First-principles data

transition-state theory on rev-vdW-DF2//r2SCAN+rVV10 run on amorphous HfO₂ surface bearing 6.7 OH groups per nm², reaction [C6H5FN]* + HfCl4 → Cl* + [C6H5FN]HfCl3 at a full inhibitor layer of FC6H4NH2 (bound by FC6H4NH2 + OH* → C6H5NF* + H2O; 3.3 per nm²), 1.19 nm² cell, gas at 10 Pa (remark: not checked against measurements; from a constrained structure, not a true saddle; in the adsorbed product the ligand only bridges to the surface; one patch of a glass that a learned potential made; the constraint may raise the top; with estimated vibrations) finished: log10 of the net rate per site in s⁻¹, ignoring competing reactions (150 °C) = -1.9, log10 of the net rate per site in s⁻¹, ignoring competing reactions (250 °C) = -1.8, log10 of the net rate per site in s⁻¹, ignoring competing reactions (350 °C) = -1.7
transition-state theory on HSE06-D3(BJ)//r2SCAN+rVV10 run on amorphous SiO₂ surface bearing 4.1 OH groups per nm², reaction O-[C4H12NSi]* + Mo(NMe2)4 → O-Mo(NMe2)3* + [C4H12NSi]NMe2 (Mo(NMe2)4 = tetrakis(dimethylamido)molybdenum) at a full inhibitor layer of bis(dimethylamino)dimethylsilane (bound by SiMe2(NMe2)2 + H* → SiC4H12N* + C2H7N; 2.1 per nm²), 1.45 nm² cell, gas at 10 Pa (remark: not checked against measurements; from a constrained structure, not a true saddle; its electronic state is in doubt; one patch of a glass that a learned potential made; the slab has a lower form; with estimated vibrations) finished: log10 of the net rate per site in s⁻¹, ignoring competing reactions (150 °C) = -35.7, log10 of the net rate per site in s⁻¹, ignoring competing reactions (250 °C) = -29.8, log10 of the net rate per site in s⁻¹, ignoring competing reactions (350 °C) = -25.8
transition-state theory on optB88-vdW//r2SCAN+rVV10 run on amorphous MoO₃ surface bearing 4.1 OH groups per square nanometer, a model of the native oxide on Mo metal, reaction O-H* + Ru(EtCp)(dmpd) → O-Ru(dmpd)* + EtCpH (Ru(EtCp)(dmpd) = (2,4-dimethylpentadienyl)(ethylcyclopentadienyl)ruthenium), 1.46 nm² cell, gas at 10 Pa (remark: r2SCAN+rVV10 missed its lab check on sticking probabilities; a spin crossing wasn't calculated; an approximate top, which may be no true saddle; an electron probably moves on adsorption; its electronic state is in doubt; one patch of a glass that a learned potential made; the adsorbed molecule is an ion; the path was followed in a higher electronic state; with estimated vibrations) finished: log10 of the net rate per site in s⁻¹, ignoring competing reactions (150 °C) = -5.2, log10 of the net rate per site in s⁻¹, ignoring competing reactions (250 °C) = -2.0, log10 of the net rate per site in s⁻¹, ignoring competing reactions (350 °C) = -0.1, log10 of the net rate per site in s⁻¹, ignoring competing reactions (450 °C) = -0.1
transition-state theory on r2SCAN+rVV10 run on bare ruthenium(0001), reaction C6H13S* → C6H13* + S* at a full inhibitor layer of hexanethiol (bound by HexSH → C6H13S* + ½ H2; 5.7 per nm²), 1.57 nm² cell (remark: this method missed its lab check on layers' densities and losses; the loss may only thin the layer; the product can fall back, so it assumes a further step that takes 1 s; the products may lie far above their lowest places; with estimated vibrations) finished: log10 of the net rate per site in s⁻¹, ignoring competing reactions (150 °C) = -4.7, log10 of the net rate per site in s⁻¹, ignoring competing reactions (250 °C) = -3.9
transition-state theory on HSE06-D3(BJ)//r2SCAN+rVV10 run on wurtzite CoO(0001) with 5.7 bridging OH per nm² (a model of cobalt's native oxide), carrying the product of Ru(dmbd)(CO)3 → Ru(dmbd)(CO)2* + CO, reaction Ru(dmbd)(CO)2* + H2 → Ru(dmbd)(CO)2(H2) (which leaves the surface), 1.40 nm² cell, gas at 10 Pa (remark: not checked against measurements; other bonds change too) finished: log10 of the net rate per site in s⁻¹, ignoring competing reactions (150 °C) = -10.2, log10 of the net rate per site in s⁻¹, ignoring competing reactions (250 °C) = -7.6, log10 of the net rate per site in s⁻¹, ignoring competing reactions (350 °C) = -5.8, log10 of the net rate per site in s⁻¹, ignoring competing reactions (450 °C) = -4.5
transition-state theory on r2SCAN+rVV10 run on bare copper(111), reaction Si(NCO)4 → Si(NCO)3* + NCO* at a full inhibitor layer of butanethiol (bound by BuSH → C4H9S* + ½ H2; 6.1 per nm²), 1.48 nm² cell, gas at 10 Pa (remark: not checked against measurements; from a constrained structure, not a true saddle; includes a rearrangement of the surface; the final products' energy is unknown; the inhibitors move aside, over an unknown barrier; with estimated vibrations) finished: log10 of the net rate per site in s⁻¹, ignoring competing reactions (150 °C) = -66.6, log10 of the net rate per site in s⁻¹, ignoring competing reactions (250 °C) = -54.3, log10 of the net rate per site in s⁻¹, ignoring competing reactions (350 °C) = -45.9
transition-state theory on r2SCAN+rVV10 run on bare tungsten(110), reaction MoCl5 → MoCl5* (between the inhibitors) at a full inhibitor layer of pinacolborane (bound by HBpin → BC6H12O2* + ½ H2; 2.7 per nm²), 1.48 nm² cell, gas at 10 Pa (remark: not checked against measurements; each molecule is taken to wait as the bound ion; from a constrained structure, not a true saddle; the adsorbed precursor is ionized, so this holds only at about one per cell; the inhibitors move aside, over an unknown barrier; the top may be a constrained point on the way into the layer; with estimated vibrations) finished: log10 of the net rate per site in s⁻¹, ignoring competing reactions (250 °C) = 1.3, log10 of the net rate per site in s⁻¹, ignoring competing reactions (400 °C) = 3.6, log10 of the net rate per site in s⁻¹, ignoring competing reactions (550 °C) = 4.0
transition-state theory on optB88-vdW//r2SCAN+rVV10 run on TiN(100) (clean surface), reaction Ru(tmm)(CO)3 → Ru(tmm)(CO)2* + CO* (Ru(tmm)(CO)3 = tricarbonyl(trimethylenemethane)ruthenium) at a full inhibitor layer of octylphosphonic acid (bound by OctPO3H2 → PC8H18O3* + ½ H2; 5.0 per nm²), 1.78 nm² cell, gas at 10 Pa (remark: not checked against measurements; from a constrained structure, not a true saddle; the final products' energy is unknown; with estimated vibrations) finished: log10 of the net rate per site in s⁻¹, ignoring competing reactions (150 °C) = -61.3, log10 of the net rate per site in s⁻¹, ignoring competing reactions (250 °C) = -50.0, log10 of the net rate per site in s⁻¹, ignoring competing reactions (350 °C) = -42.4